Relaxed structures from a DFT study of Sb on Mg's site in MgZnO2 (Pmc21)

They can include metastable forms and reference structures, such as a clean host or a free molecule. Learned potentials proposed many of the starting structures, and made any amorphous part.

A periodic cell (Mg15O32SbZn16, charge +3), relaxed in r2SCAN with forces of up to 0.22 eV/Å left:
64
Lattice="-6.5291 5.614 5.1527 -6.5291 5.614 -5.1527 -6.5291 -5.614 5.1527" pbc="T T T"
Mg -9.794 4.656 -2.564
Mg -6.528 4.53 -2.493
O -8.186 3.737 -1.963
O -4.871 3.737 -1.963
O -9.809 6.521 -1.938
Zn -11.414 3.898 -0.054
Mg -9.706 0.931 -0.024
Mg -3.35 0.931 -0.024
Mg -6.528 0.983 0.016
Zn -8.159 3.744 0.023
Zn -4.897 3.744 0.023
Mg -9.788 6.549 0.04
Mg -13.057 6.572 0.038
Zn -11.282 9.248 -0.049
Sb -13.058 0.919 0.263
O -11.426 1.859 0.589
O -8.16 1.878 0.62
O -4.896 1.878 0.619
O -13.057 4.67 0.632
O -9.792 4.679 0.624
O -6.528 4.755 0.574
O -11.418 7.457 0.625
O -13.057 10.272 0.615
Mg -9.792 -0.958 2.589
Mg -6.528 -0.933 2.567
Zn -8.132 1.857 2.597
Zn -4.924 1.858 2.597
Mg -6.528 4.632 2.554
Mg -16.328 4.661 2.585
Mg -13.057 4.676 2.612
Mg -9.786 4.661 2.585
Zn -14.691 7.468 2.611
Zn -11.424 7.468 2.611
Zn -14.804 1.932 2.723
Zn -11.31 1.932 2.723
O -13.057 0.921 2.763
O -8.145 -1.875 3.158
O -4.912 -1.875 3.159
O -9.776 0.907 3.215
O -6.528 0.91 3.225
O -14.693 3.771 3.195
O -11.421 3.771 3.194
O -8.152 3.758 3.169
O -4.905 3.759 3.169
O -16.354 6.53 3.182
O -13.057 6.542 3.2
O -9.761 6.53 3.182
Mg -13.058 0.966 5.048
Zn -8.171 -1.715 5.098
Zn -8.304 3.634 5.103
Mg -9.797 0.935 5.193
Zn -14.669 3.774 5.191
Zn -11.447 3.773 5.191
O -8.159 -3.754 5.742
O -14.653 1.851 5.719
O -11.462 1.851 5.719
O -9.793 -0.935 5.777
O -8.168 1.844 5.778
O -16.334 4.707 5.771
O -13.058 4.723 5.762
O -9.781 4.706 5.771
Zn -14.748 1.907 7.689
Zn -11.367 1.907 7.688
O -13.057 0.907 8.617

A periodic cell (Mg15O32SbZn16, charge +1), relaxed in r2SCAN with forces of up to 0.22 eV/Å left:
64
Lattice="-6.5291 5.614 5.1527 -6.5291 5.614 -5.1527 -6.5291 -5.614 5.1527" pbc="T T T"
Mg -6.526 4.668 -2.361
O -8.199 3.733 -2.023
O -4.852 3.733 -2.023
O -9.825 6.514 -1.993
Mg -9.78 0.965 0.014
Mg -6.527 0.975 0.01
Mg -3.272 0.967 0.015
Zn -8.212 3.712 -0.05
Zn -4.842 3.711 -0.049
Zn -11.413 3.791 0.006
Mg -9.836 6.554 -0.033
Zn -11.385 9.322 0.011
O -6.527 4.584 0.409
O -8.172 1.86 0.6
O -4.882 1.86 0.6
O -13.055 4.687 0.591
O -9.794 4.694 0.615
O -11.445 7.469 0.591
O -11.467 1.845 0.72
O -13.054 10.354 0.762
Mg -6.527 4.57 2.373
Mg -9.77 -0.964 2.553
Mg -6.526 -0.969 2.581
Mg -3.281 -0.962 2.554
Zn -8.147 1.874 2.582
Zn -4.909 1.874 2.582
Mg -13.056 4.675 2.566
Mg -9.761 4.678 2.588
Zn -14.692 7.466 2.581
Zn -11.421 7.466 2.58
Zn -14.685 1.869 2.792
Zn -11.427 1.87 2.792
O -14.7 3.795 3.134
O -11.41 3.796 3.134
O -8.153 -1.896 3.181
O -4.898 -1.895 3.181
O -9.758 0.899 3.161
O -6.527 0.904 3.177
O -8.121 3.769 3.181
O -4.932 3.768 3.182
O -13.056 6.538 3.19
O -16.357 6.554 3.198
O -9.754 6.554 3.199
O -13.056 0.935 3.306
Sb -6.525 -4.68 5.023
Mg -9.746 0.938 5.121
Mg -6.527 0.949 5.141
Zn -14.681 3.811 5.117
Zn -11.421 3.815 5.117
Zn -8.169 -1.823 5.158
Zn -8.195 3.708 5.163
Mg -13.055 0.967 5.349
O -14.784 1.928 5.595
O -11.327 1.93 5.595
O -8.138 1.855 5.743
O -16.34 4.72 5.74
O -9.766 4.722 5.742
O -9.787 -0.922 5.768
O -13.053 4.715 5.765
O -8.113 -3.769 5.873
O -13.054 0.903 7.538
Zn -14.742 1.9 7.573
Zn -11.368 1.903 7.572
Mg -9.821 -0.937 7.743

A periodic cell (Mg15O32SbZn16, charge +2, atomic moments summing to 0.8 μB), relaxed in r2SCAN with forces of up to 0.11 eV/Å left:
64
Lattice="-6.5291 5.614 5.1527 -6.5291 5.614 -5.1527 -6.5291 -5.614 5.1527" pbc="T T T"
Mg -9.794 4.66 -2.572
Mg -6.525 4.602 -2.47
O -8.181 3.74 -1.984
O -4.869 3.739 -1.982
O -9.802 6.525 -1.964
Mg -9.711 0.944 -0.008
Mg -3.34 0.944 -0.008
Mg -6.525 0.977 0.01
Zn -8.165 3.744 -0.001
Zn -4.885 3.744 0.001
Zn -11.408 3.86 -0.025
Mg -13.054 6.576 0.021
Mg -9.789 6.561 0.008
Zn -11.324 9.285 -0.022
Sb -13.054 0.933 0.052
O -11.379 1.895 0.609
O -8.145 1.881 0.612
O -4.905 1.88 0.613
O -13.054 4.691 0.622
O -9.78 4.7 0.617
O -6.525 4.724 0.556
O -11.415 7.458 0.608
O -13.055 10.236 0.643
Mg -6.525 4.59 2.505
Mg -9.785 -0.954 2.582
Mg -6.525 -0.942 2.569
Zn -8.139 1.862 2.593
Zn -4.911 1.861 2.593
Mg -16.327 4.66 2.582
Mg -13.054 4.672 2.596
Mg -9.783 4.66 2.582
Zn -14.681 7.471 2.593
Zn -11.427 7.471 2.593
Zn -14.73 1.894 2.703
Zn -11.379 1.893 2.704
O -13.055 0.915 3.097
O -8.146 -1.868 3.166
O -4.904 -1.868 3.166
O -9.777 0.912 3.189
O -6.525 0.91 3.209
O -14.69 3.77 3.171
O -11.418 3.769 3.17
O -8.148 3.761 3.172
O -4.902 3.76 3.173
O -16.335 6.528 3.191
O -13.054 6.535 3.194
O -9.774 6.528 3.191
Zn -8.171 -1.754 5.127
Mg -13.054 0.968 5.108
Zn -8.257 3.671 5.13
Mg -9.791 0.946 5.16
Zn -14.672 3.773 5.16
Zn -11.438 3.774 5.16
O -14.675 1.867 5.711
O -11.433 1.867 5.711
O -8.2 -3.719 5.761
O -9.799 -0.914 5.77
O -8.165 1.844 5.76
O -16.321 4.71 5.765
O -13.055 4.718 5.759
O -9.788 4.709 5.765
Zn -14.773 1.915 7.665
Zn -11.335 1.915 7.665
O -13.055 0.909 8.34

A periodic cell (Mg15O32SbZn16, charge +3), relaxed in r2SCAN with forces of up to 0.21 eV/Å left:
64
Lattice="-6.5291 5.614 5.1527 -6.5291 5.614 -5.1527 -6.5291 -5.614 5.1527" pbc="T T T"
Mg -9.777 4.682 -2.582
Mg -6.513 4.595 -2.485
O -8.168 3.758 -1.992
O -4.858 3.757 -1.994
O -9.797 6.548 -1.969
Zn -11.405 3.919 -0.059
Zn -11.255 9.272 -0.065
Mg -9.693 0.955 -0.031
Mg -6.515 1.003 -0.002
Mg -3.336 0.955 -0.032
Zn -8.151 3.759 -0.007
Zn -4.887 3.758 -0.008
Mg -13.044 6.594 0.015
Mg -9.778 6.568 0.007
Sb -13.046 0.942 0.121
O -6.517 4.762 0.545
O -11.44 1.866 0.569
O -8.145 1.901 0.604
O -4.884 1.9 0.602
O -13.047 4.695 0.613
O -9.779 4.701 0.603
O -11.404 7.479 0.6
O -13.039 10.332 0.61
Mg -6.511 4.628 2.504
Mg -9.778 -0.93 2.572
Mg -6.515 -0.912 2.553
Zn -8.118 1.89 2.582
Zn -4.913 1.879 2.579
Mg -13.045 4.695 2.593
Mg -9.772 4.683 2.566
Zn -14.672 7.489 2.588
Zn -11.419 7.488 2.585
Zn -14.76 1.94 2.73
Zn -11.332 1.937 2.73
O -13.045 0.949 2.936
O -8.133 -1.853 3.15
O -4.895 -1.85 3.151
O -9.761 0.938 3.184
O -6.517 0.934 3.204
O -14.684 3.795 3.169
O -11.406 3.793 3.165
O -8.137 3.789 3.162
O -4.891 3.782 3.157
O -16.338 6.553 3.172
O -13.045 6.56 3.183
O -9.755 6.552 3.172
Mg -13.044 0.987 5.043
Zn -8.163 -1.695 5.093
Zn -8.283 3.66 5.094
Mg -9.782 0.96 5.16
Zn -14.652 3.8 5.164
Zn -11.428 3.808 5.158
O -8.122 -3.747 5.724
O -14.652 1.879 5.694
O -11.437 1.885 5.693
O -13.041 4.742 5.747
O -9.788 -0.91 5.754
O -8.153 1.865 5.756
O -16.313 4.73 5.754
O -9.764 4.73 5.753
Zn -14.777 1.945 7.643
Zn -11.317 1.947 7.642
Mg -9.787 -0.929 7.716
O -13.049 0.924 8.501

A periodic cell (Mg15O32SbZn16, charge +2, atomic moments summing to 0.8 μB), relaxed in r2SCAN with forces of up to 0.20 eV/Å left:
64
Lattice="-6.5291 5.614 5.1527 -6.5291 5.614 -5.1527 -6.5291 -5.614 5.1527" pbc="T T T"
Mg -6.525 4.574 -2.501
O -8.177 3.717 -1.99
O -4.872 3.718 -1.992
O -9.796 6.508 -1.979
Mg -9.698 0.917 -0.03
Mg -6.519 0.949 -0.014
Mg -3.337 0.914 -0.033
Zn -8.158 3.721 -0.004
Zn -4.883 3.717 -0.006
Zn -11.403 3.836 -0.042
Mg -13.051 6.548 0.005
Mg -9.781 6.533 -0.005
Zn -11.315 9.254 -0.047
Sb -13.048 0.908 0.07
O -11.357 1.876 0.598
O -8.136 1.854 0.594
O -4.899 1.851 0.593
O -13.051 4.659 0.603
O -9.777 4.673 0.6
O -6.519 4.7 0.554
O -11.408 7.431 0.588
O -13.058 10.197 0.605
Mg -6.526 4.574 2.506
Mg -9.789 -0.977 2.566
Mg -6.521 -0.961 2.55
Mg -3.258 -0.974 2.564
Zn -8.135 1.832 2.573
Zn -4.908 1.84 2.572
Mg -13.052 4.647 2.58
Mg -9.785 4.637 2.562
Zn -14.679 7.456 2.573
Zn -11.425 7.456 2.572
Zn -14.734 1.88 2.678
Zn -11.366 1.874 2.699
O -8.145 -1.889 3.144
O -4.899 -1.891 3.148
O -13.053 0.895 3.067
O -8.152 3.73 3.15
O -9.774 0.888 3.181
O -6.519 0.89 3.192
O -14.687 3.744 3.161
O -11.416 3.741 3.161
O -4.896 3.737 3.152
O -16.332 6.508 3.168
O -13.051 6.516 3.169
O -9.775 6.507 3.166
Zn -8.168 -1.778 5.104
Mg -13.053 0.939 5.082
Zn -8.265 3.637 5.103
Mg -9.79 0.917 5.154
Zn -14.673 3.745 5.152
Zn -11.438 3.745 5.151
O -8.201 -3.746 5.722
O -14.669 1.841 5.704
O -11.436 1.84 5.701
O -8.164 1.817 5.743
O -16.323 4.683 5.748
O -13.054 4.691 5.741
O -9.787 4.68 5.746
O -9.793 -0.946 5.753
Mg -9.79 -0.976 7.715
Zn -14.768 1.894 7.658
Zn -11.338 1.894 7.653
O -13.053 0.888 8.374

A periodic cell (Mg15O32SbZn16, charge +1), relaxed in r2SCAN with forces of up to 0.19 eV/Å left:
64
Lattice="-6.5291 5.614 5.1527 -6.5291 5.614 -5.1527 -6.5291 -5.614 5.1527" pbc="T T T"
Mg -9.794 4.661 -2.574
Mg -6.525 4.616 -2.468
O -8.184 3.74 -1.978
O -4.867 3.739 -1.977
O -9.807 6.522 -1.956
Mg -3.34 0.949 0
Sb -13.052 0.963 0.013
Mg -9.709 0.95 0
Mg -6.525 0.96 0.002
Zn -8.176 3.738 0.002
Zn -4.877 3.735 0.003
Zn -11.401 3.83 -0.008
Mg -13.055 6.573 0.018
Mg -9.79 6.563 0.006
Zn -11.359 9.303 -0.01
O -6.525 4.695 0.537
O -8.128 1.873 0.609
O -4.921 1.871 0.609
O -13.055 4.693 0.612
O -9.772 4.713 0.623
O -11.412 7.454 0.601
O -11.279 1.945 0.659
O -13.054 10.17 0.681
Mg -6.524 4.588 2.487
Mg -9.785 -0.953 2.58
Mg -6.525 -0.946 2.585
Zn -8.148 1.859 2.589
Zn -4.904 1.859 2.588
Mg -16.326 4.664 2.587
Mg -13.054 4.67 2.585
Mg -9.783 4.664 2.586
Zn -14.685 7.478 2.582
Zn -11.426 7.477 2.582
Zn -14.728 1.896 2.682
Zn -11.382 1.895 2.682
O -13.055 0.924 3.147
O -8.153 -1.868 3.169
O -4.897 -1.869 3.168
O -9.773 0.908 3.197
O -6.525 0.915 3.206
O -14.688 3.778 3.182
O -11.42 3.778 3.181
O -8.148 3.754 3.169
O -4.901 3.753 3.17
O -16.33 6.536 3.192
O -13.055 6.537 3.187
O -9.78 6.536 3.192
Zn -8.18 -1.785 5.146
Mg -13.055 0.962 5.144
Zn -8.219 3.691 5.142
Mg -9.789 0.947 5.159
Zn -14.674 3.771 5.164
Zn -11.434 3.769 5.162
O -14.688 1.876 5.702
O -11.42 1.874 5.701
O -8.297 -3.672 5.811
O -9.809 -0.903 5.776
O -8.168 1.842 5.753
O -16.321 4.705 5.762
O -13.053 4.71 5.772
O -9.787 4.704 5.761
Zn -14.748 1.902 7.666
Zn -11.362 1.901 7.665
O -13.055 0.901 8.174

A periodic cell (Mg39O80SbZn40, charge +3), relaxed in r2SCAN with forces of up to 0.10 eV/Å left:
160
Lattice="13.0582 0 0 6.5291 5.614 -10.3053 6.5291 11.228 5.1527" pbc="T T T"
O 19.584 6.554 -7.934
Mg 13.058 10.289 -7.771
Mg 6.529 4.547 -7.697
Mg 9.809 4.639 -7.725
Mg 16.306 4.634 -7.723
Mg 13.058 4.652 -7.725
Zn 11.454 7.499 -7.717
Zn 14.661 7.496 -7.715
Mg 9.811 10.304 -7.714
Mg 16.301 10.303 -7.714
Mg 19.584 10.308 -7.709
Zn 8.266 7.546 -7.608
Zn 17.841 7.542 -7.61
O 11.432 9.376 -7.154
O 14.682 9.373 -7.153
O 17.952 9.382 -7.154
O 21.217 9.385 -7.152
O 9.796 6.519 -7.131
O 13.056 6.523 -7.125
O 16.315 6.513 -7.129
O 13.058 12.154 -7.145
O 16.303 12.173 -7.141
O 19.584 12.166 -7.129
O 22.867 12.175 -7.141
Zn 4.877 3.728 -5.152
Zn 8.184 3.729 -5.155
Zn 11.439 3.742 -5.166
Zn 14.677 3.735 -5.161
Mg 13.058 6.571 -5.156
Zn 11.435 9.357 -5.152
Mg 13.059 12.166 -5.172
Mg 16.323 12.175 -5.166
Mg 19.587 12.205 -5.159
Mg 22.852 12.175 -5.166
Zn 14.843 14.864 -5.233
Zn 24.335 14.865 -5.23
Zn 17.982 14.979 -5.159
Zn 21.2 14.979 -5.161
Mg 9.819 6.556 -5.145
Mg 16.295 6.55 -5.143
Zn 8.168 9.386 -5.133
Zn 14.677 9.356 -5.15
Zn 17.945 9.379 -5.136
O 9.802 4.686 -4.558
O 13.059 4.695 -4.563
O 16.314 4.681 -4.555
O 8.197 7.492 -4.581
O 11.432 7.474 -4.566
O 14.684 7.472 -4.565
O 17.919 7.487 -4.584
O 9.8 10.313 -4.561
O 13.057 10.309 -4.553
O 16.316 10.311 -4.563
O 19.585 10.32 -4.578
O 11.432 13.075 -4.561
O 14.685 13.075 -4.562
O 17.945 13.102 -4.585
O 21.23 13.102 -4.585
O 13.06 15.862 -4.63
O 6.531 4.649 -4.545
O 16.31 15.938 -4.545
O 19.59 15.942 -4.543
O 22.869 15.94 -4.543
Mg 6.531 6.568 -4.435
Zn 4.903 1.843 -2.603
Zn 8.153 1.842 -2.605
Zn 11.353 1.905 -2.588
Zn 14.756 1.902 -2.582
Mg 9.793 4.657 -2.596
Mg 13.059 4.678 -2.61
Mg 16.321 4.655 -2.592
Zn 11.453 7.494 -2.578
Zn 14.668 7.492 -2.577
Mg 9.803 10.292 -2.583
Mg 13.059 10.273 -2.584
Mg 16.313 10.292 -2.585
Mg 19.586 10.293 -2.606
Zn 11.42 13.068 -2.568
Zn 14.699 13.072 -2.568
Zn 17.959 13.1 -2.602
Zn 21.217 13.098 -2.603
Mg 6.529 4.529 -2.544
Zn 8.283 7.548 -2.539
Zn 17.834 7.545 -2.542
O 6.53 6.519 -2.225
O 4.864 3.717 -1.982
O 8.194 3.716 -1.982
O 11.44 3.754 -1.997
O 14.674 3.752 -1.991
O 9.822 6.514 -1.965
O 13.059 6.52 -1.953
O 16.296 6.512 -1.964
O 8.155 9.398 -1.998
O 11.423 9.369 -2
O 14.694 9.368 -2.001
O 17.96 9.395 -2
O 13.06 12.149 -1.981
O 9.781 12.157 -1.976
O 16.336 12.157 -1.978
O 19.587 12.153 -1.995
O 11.416 14.975 -1.995
O 14.701 14.977 -1.996
O 17.96 14.972 -1.989
O 21.212 14.969 -1.986
Zn 11.408 3.917 -0.056
Mg 6.53 6.58 -0.147
Mg 3.359 0.924 -0.046
Mg 9.7 0.925 -0.046
Mg 6.529 0.968 0.004
Zn 4.899 3.749 0.005
Zn 8.165 3.748 0.004
Zn 14.708 3.917 -0.049
Mg 9.792 6.597 0.007
Mg 13.059 6.611 0.016
Mg 16.325 6.595 0.008
Zn 8.147 9.394 -0.003
Zn 11.433 9.369 -0.015
Zn 14.69 9.369 -0.017
Zn 17.969 9.387 -0.006
Mg 9.782 12.184 -0.011
Mg 13.06 12.174 -0.012
Mg 16.337 12.183 -0.012
Mg 19.587 12.192 -0.04
Sb 13.062 0.939 0.302
O 1.667 1.889 0.498
O 11.395 1.887 0.494
O 6.532 4.731 0.535
O 8.131 7.487 0.514
O 17.987 7.484 0.516
O 4.9 1.875 0.601
O 8.158 1.874 0.602
O 3.274 4.711 0.617
O 9.786 4.713 0.616
O 13.057 4.698 0.619
O 11.419 7.487 0.594
O 14.698 7.487 0.595
O 9.79 10.313 0.577
O 13.061 10.309 0.599
O 16.33 10.313 0.576
O 19.585 10.353 0.645
O 11.421 13.078 0.576
O 14.699 13.079 0.575
O 17.978 13.082 0.623
O 21.198 13.077 0.628
Zn 4.918 7.468 2.511
Zn 8.139 7.469 2.509
Mg 9.806 10.258 2.53
Mg 16.31 10.257 2.529
Zn 11.42 7.502 2.582
Zn 14.689 7.502 2.582
Mg 6.528 10.248 2.597
Mg 13.058 10.272 2.567
O 8.169 9.364 3.134
O 17.946 9.364 3.137
O 11.423 9.383 3.169
O 14.693 9.383 3.169
O 9.783 12.123 3.166
O 13.058 12.146 3.186
O 16.332 12.121 3.165
O 19.583 12.137 3.477

A periodic cell (Mg39O80SbZn40, charge +1), relaxed in r2SCAN:
160
Lattice="13.0582 0 0 6.5291 5.614 -10.3053 6.5291 11.228 5.1527" pbc="T T T"
Mg 9.787 4.666 -7.717
Mg 13.059 4.675 -7.744
Mg 16.33 4.664 -7.717
Zn 11.434 7.495 -7.694
Zn 14.679 7.492 -7.695
Mg 9.796 10.293 -7.674
Mg 13.057 10.287 -7.718
Mg 16.318 10.292 -7.672
Mg 19.587 10.301 -7.673
Mg 6.53 4.661 -7.579
Zn 8.167 7.506 -7.529
Zn 17.947 7.506 -7.532
O 9.803 6.533 -7.093
O 13.056 6.535 -7.106
O 16.312 6.532 -7.096
O 11.43 9.376 -7.125
O 14.683 9.375 -7.127
O 17.958 9.396 -7.089
O 21.215 9.396 -7.087
O 13.057 12.161 -7.116
O 16.319 12.17 -7.091
O 19.586 12.171 -7.085
O 22.854 12.171 -7.091
O 6.528 6.539 -7.044
Zn 11.422 3.785 -5.202
Zn 14.691 3.784 -5.202
Zn 14.74 14.945 -5.166
Zn 24.441 14.945 -5.166
Zn 4.877 3.729 -5.111
Zn 8.18 3.728 -5.11
Mg 6.529 6.563 -5.064
Mg 9.811 6.57 -5.113
Mg 13.057 6.568 -5.132
Mg 16.305 6.571 -5.116
Zn 8.149 9.388 -5.074
Zn 11.434 9.355 -5.136
Zn 14.675 9.356 -5.138
Zn 17.967 9.388 -5.077
Mg 13.059 12.179 -5.147
Mg 16.326 12.197 -5.113
Mg 19.588 12.205 -5.106
Mg 22.851 12.197 -5.113
Zn 17.959 14.974 -5.122
Zn 21.222 14.974 -5.122
O 8.173 7.48 -4.559
O 17.943 7.48 -4.562
O 9.811 10.318 -4.554
O 16.303 10.317 -4.556
O 11.444 13.11 -4.555
O 14.675 13.11 -4.555
O 19.59 15.949 -4.558
O 6.529 4.675 -4.535
O 9.797 4.704 -4.521
O 13.058 4.694 -4.535
O 16.319 4.704 -4.523
O 11.436 7.479 -4.534
O 14.679 7.479 -4.536
O 13.056 10.319 -4.529
O 19.586 10.339 -4.479
O 17.952 13.106 -4.526
O 21.225 13.105 -4.526
O 16.302 15.948 -4.539
O 22.878 15.947 -4.539
O 13.06 15.981 -4.434
Zn 11.362 1.9 -2.724
Zn 14.755 1.9 -2.726
Zn 4.896 1.865 -2.557
Zn 8.163 1.865 -2.557
Mg 6.529 4.642 -2.557
Mg 9.802 4.649 -2.556
Mg 13.058 4.636 -2.569
Mg 16.314 4.65 -2.558
Zn 8.181 7.462 -2.563
Zn 17.937 7.463 -2.568
Mg 9.819 10.261 -2.59
Mg 13.058 10.273 -2.558
Mg 16.297 10.262 -2.592
Zn 11.442 13.101 -2.56
Zn 14.682 13.102 -2.559
Zn 11.441 7.475 -2.542
Zn 14.676 7.476 -2.546
Mg 19.587 10.288 -2.482
Zn 17.975 13.091 -2.516
Zn 21.205 13.087 -2.515
O 4.888 3.748 -1.968
O 8.169 3.748 -1.967
O 6.529 6.524 -1.978
O 8.194 9.347 -2.03
O 17.922 9.347 -2.033
O 11.436 9.357 -1.966
O 14.68 9.357 -1.965
O 9.819 12.132 -2.011
O 13.061 12.145 -1.95
O 16.303 12.132 -2.012
O 11.416 14.979 -1.956
O 14.701 14.98 -1.955
O 17.956 15.007 -2.024
O 21.219 15.006 -2.024
O 11.431 3.716 -1.946
O 14.685 3.716 -1.948
O 9.808 6.513 -1.943
O 13.059 6.498 -1.937
O 16.308 6.514 -1.945
O 19.588 12.159 -1.886
Sb 13.06 0.963 -0.165
Zn 8.214 9.324 -0.054
Zn 17.901 9.325 -0.058
Mg 9.831 12.166 -0.052
Mg 16.288 12.166 -0.052
Mg 3.296 0.967 0.027
Mg 6.53 0.98 0.018
Mg 9.764 0.966 0.026
Zn 4.905 3.759 0.017
Zn 8.156 3.76 0.02
Zn 11.417 3.806 0.025
Zn 14.701 3.807 0.022
Mg 6.529 6.584 0.001
Mg 9.8 6.563 0.029
Mg 13.059 6.572 0.033
Mg 16.317 6.563 0.027
Zn 11.434 9.354 0.023
Zn 14.681 9.352 0.024
Mg 13.059 12.173 0.024
Mg 19.588 12.18 0.164
O 19.586 10.194 0.423
O 17.87 13.139 0.463
O 21.305 13.139 0.462
O 4.896 1.88 0.617
O 8.165 1.88 0.617
O 3.261 4.687 0.648
O 6.53 4.712 0.613
O 13.059 4.685 0.649
O 8.171 7.463 0.604
O 11.428 7.47 0.617
O 14.69 7.469 0.618
O 17.945 7.464 0.602
O 9.796 10.312 0.612
O 13.058 10.306 0.637
O 16.319 10.312 0.611
O 11.431 13.074 0.612
O 14.688 13.073 0.611
O 1.599 1.849 0.72
O 11.461 1.848 0.718
O 9.799 4.687 0.65
Mg 6.529 10.182 2.372
O 19.588 12.132 2.408
Zn 4.892 7.489 2.588
Zn 8.165 7.488 2.59
Zn 11.424 7.504 2.608
Zn 14.69 7.503 2.608
Mg 9.783 10.293 2.582
Mg 13.058 10.277 2.612
Mg 16.333 10.293 2.582
O 8.132 9.396 3.172
O 11.409 9.389 3.191
O 14.707 9.389 3.191
O 17.984 9.396 3.172
O 9.764 12.167 3.217
O 13.059 12.156 3.204
O 16.352 12.166 3.216

A periodic cell (Mg39O80SbZn40, charge +2, atomic moments summing to 0.8 μB), relaxed in r2SCAN:
160
Lattice="13.0582 0 0 6.5291 5.614 -10.3053 6.5291 11.228 5.1527" pbc="T T T"
Mg 9.802 4.642 -7.715
Mg 16.315 4.641 -7.717
Mg 13.058 4.654 -7.729
Zn 11.448 7.498 -7.711
Zn 14.671 7.494 -7.71
Mg 9.809 10.29 -7.719
Mg 13.057 10.281 -7.729
Mg 16.304 10.289 -7.719
Mg 19.585 10.295 -7.706
Mg 6.53 4.597 -7.615
Zn 8.212 7.503 -7.578
Zn 17.91 7.502 -7.578
O 6.531 6.524 -7.188
O 17.949 9.38 -7.151
O 21.222 9.381 -7.151
O 9.813 6.517 -7.123
O 13.058 6.522 -7.12
O 16.307 6.516 -7.123
O 11.429 9.372 -7.136
O 14.685 9.37 -7.137
O 13.054 12.155 -7.119
O 16.31 12.157 -7.12
O 19.583 12.161 -7.129
O 22.855 12.157 -7.119
Zn 11.436 3.747 -5.172
Zn 14.685 3.745 -5.172
Mg 6.529 6.554 -5.158
Mg 19.586 12.191 -5.155
Zn 14.799 14.885 -5.182
Zn 24.374 14.883 -5.181
Zn 4.877 3.722 -5.133
Zn 8.182 3.722 -5.132
Mg 9.813 6.556 -5.137
Mg 13.058 6.567 -5.149
Mg 16.304 6.556 -5.138
Zn 8.162 9.363 -5.14
Zn 11.428 9.352 -5.143
Zn 14.682 9.353 -5.144
Zn 17.946 9.362 -5.139
Mg 13.057 12.164 -5.149
Mg 16.328 12.165 -5.149
Mg 22.844 12.164 -5.148
Zn 17.972 14.967 -5.147
Zn 21.199 14.966 -5.149
O 6.53 4.68 -4.586
O 13.06 4.688 -4.551
O 8.161 7.461 -4.606
O 11.431 7.468 -4.559
O 14.686 7.469 -4.56
O 17.956 7.461 -4.605
O 9.792 10.299 -4.555
O 16.319 10.3 -4.554
O 19.584 10.309 -4.576
O 11.427 13.068 -4.554
O 14.689 13.07 -4.554
O 17.949 13.092 -4.574
O 21.224 13.092 -4.574
O 9.807 4.682 -4.545
O 16.311 4.682 -4.545
O 13.056 10.304 -4.542
O 13.057 15.866 -4.513
O 16.315 15.933 -4.538
O 19.587 15.937 -4.545
O 22.858 15.932 -4.54
Zn 4.914 1.868 -2.58
Zn 8.144 1.867 -2.58
Zn 11.327 1.917 -2.644
Zn 14.793 1.918 -2.644
Mg 6.528 4.648 -2.598
Mg 9.787 4.667 -2.578
Mg 13.058 4.669 -2.591
Mg 16.328 4.668 -2.577
Zn 8.159 7.477 -2.601
Zn 11.428 7.488 -2.571
Zn 14.682 7.487 -2.572
Zn 17.955 7.477 -2.6
Mg 9.797 10.255 -2.584
Mg 13.059 10.261 -2.569
Mg 16.319 10.256 -2.583
Mg 19.587 10.263 -2.604
Zn 11.425 13.066 -2.562
Zn 14.695 13.067 -2.562
Zn 17.956 13.085 -2.589
Zn 21.223 13.085 -2.589
O 4.893 3.747 -1.994
O 8.164 3.746 -1.995
O 11.432 3.742 -1.974
O 14.684 3.743 -1.973
O 6.528 6.521 -2.003
O 9.789 6.53 -1.981
O 13.056 6.521 -1.962
O 16.324 6.532 -1.981
O 8.157 9.355 -2.015
O 11.426 9.362 -1.982
O 14.69 9.361 -1.982
O 17.96 9.356 -2.015
O 9.788 12.129 -1.985
O 13.06 12.137 -1.966
O 16.331 12.13 -1.986
O 19.589 12.135 -2.004
O 11.409 14.956 -1.98
O 14.709 14.957 -1.979
O 17.961 14.967 -1.997
O 21.215 14.968 -1.997
Mg 3.351 0.934 -0.007
Mg 9.709 0.933 -0.007
Mg 6.53 0.965 0.01
Zn 4.917 3.759 -0.004
Zn 8.142 3.759 -0.005
Zn 11.4 3.88 -0.013
Zn 14.717 3.883 -0.011
Mg 6.529 6.583 -0.025
Mg 9.783 6.6 -0.007
Mg 13.058 6.6 0.008
Mg 16.334 6.601 -0.008
Zn 8.17 9.361 -0.034
Zn 11.433 9.359 0.003
Zn 14.693 9.359 0.003
Zn 17.952 9.362 -0.034
Mg 9.798 12.166 -0.022
Mg 13.06 12.169 0.006
Mg 16.323 12.168 -0.023
Mg 19.59 12.18 -0.049
Sb 13.06 0.947 0.057
O 1.682 1.897 0.61
O 4.909 1.882 0.6
O 8.152 1.881 0.601
O 11.38 1.895 0.609
O 3.287 4.718 0.608
O 6.53 4.718 0.601
O 9.773 4.717 0.608
O 13.058 4.699 0.617
O 8.151 7.492 0.585
O 11.42 7.477 0.598
O 14.696 7.477 0.598
O 17.966 7.492 0.585
O 9.789 10.307 0.595
O 13.062 10.303 0.617
O 16.333 10.308 0.597
O 19.59 10.323 0.573
O 11.42 13.071 0.593
O 14.701 13.071 0.593
O 17.966 13.078 0.575
O 21.214 13.077 0.575
Mg 6.528 10.199 2.505
Zn 4.894 7.472 2.566
Zn 8.153 7.472 2.566
Zn 11.416 7.494 2.586
Zn 14.691 7.494 2.587
Mg 9.797 10.267 2.555
Mg 13.058 10.27 2.586
Mg 16.319 10.268 2.556
O 8.154 9.379 3.171
O 11.417 9.379 3.175
O 14.699 9.379 3.174
O 17.961 9.379 3.172
O 9.787 12.14 3.193
O 13.058 12.145 3.193
O 16.331 12.142 3.192
O 19.588 12.134 3.205
